DFT results

Crystal; Symmetry; Theory; Result
CeNi2Al3; P6/mmm; r²SCAN; highest spin moment in any atom-centred sphere 0.58 Bohr magnetons
GdMgAu; P-62m; r²SCAN; ΔHf -0.69 eV atom⁻¹
Ba3Mn2O8 (barium manganate(V)); R-3m; r2SCAN+U shifted to the HSE06 gap; "ordinary-ray index of refraction at a wavelength of 589 nm 2.06; refractive index at 589 nm for light polarized along c 2.09"
NiPd3Cu4; Immm; r²SCAN; "saturation magnetization 0.095 T; degree of spin polarisation at the Fermi energy -50 %"
Ta3Mo13; Amm2; r²SCAN; "5d orbital population per Ta atom (occupied states) 3.9; tantalum 5d band centre (filled states only, Fermi level at zero) -2.50 eV; 4d orbital population per Mo atom (occupied states) 5.2; molybdenum 4d band centre (filled states only, Fermi level at zero) -2.71 eV"
NiGaGe; F-43m; r²SCAN; "imaginary dielectric function ε2 (interband only) at 0.5 eV 29; imaginary dielectric function ε2 (interband only) at 0.75 eV 16; imaginary dielectric function ε2 (interband only) at 1 eV 12; imaginary dielectric function ε2 (interband only) at 1.25 eV 10; imaginary dielectric function ε2 (interband only) at 1.5 eV 9.4; imaginary dielectric function ε2 (interband only) at 2 eV 11"
Li3Y2MnS6; P-1; r²SCAN; electron effective mass 1.40 mₑ
CsHgIrF6; P312; r²SCAN; "average Bader volume of Cs 37.5 Å^3; average Bader volume of Hg 21.5 Å^3; average Bader volume of Ir 14.1 Å^3; average Bader volume of F 15.8 Å^3"
Zr2Co5ZnB2; P4/mbm; r²SCAN; "2p orbital population per B atom (occupied states) 2.7; boron 2p band centre (filled states only, Fermi level at zero) -4.33 eV"
YPtCuIn; F-43m; r²SCAN; "average Bader volume of Y 14.1 Å^3; average Bader volume of Pt 25.3 Å^3; average Bader volume of Cu 16.7 Å^3; average Bader volume of In 19.0 Å^3"
Ti8MnPd3; P4/mmm; r²SCAN; "mean net atomic charge of Ti from Bader analysis 0.75 e; mean net atomic charge of Mn from Bader analysis -1.13 e; mean net atomic charge of Pd from Bader analysis -1.50 e"
V9Se8; P1; r²SCAN; incompressibility 58 GPa
Y4CuZn2Al; R-3m; r²SCAN; "real part of the dielectric function at 633 nm 3.4; imaginary dielectric function ε2(633 nm) 18"
PaMo2O8; Cm; r2SCAN shifted to the HSE06 gap; "calculated absorption onset relative to the band gap 0.18 eV; direct optical absorption onset E_onset at 10 μm⁻¹ 1.98 eV; direct absorption coefficient at 589 nm 10 per μm; ideal PCE at 0.5 μm absorber thickness (direct transitions only) 24.0 %"
Pd4Cu4Au; I4/mmm; r²SCAN; "reflectance at 450 nm 55 %; reflectance at 550 nm 62 %; reflectance at 633 nm 67 %; reflectance at 650 nm 67 %"
Hf2Cu2Sn; P4/mbm; r²SCAN; "5p orbital population per Sn atom (occupied states) 3.3; tin 5p band centre (filled states only, Fermi level at zero) -3.56 eV"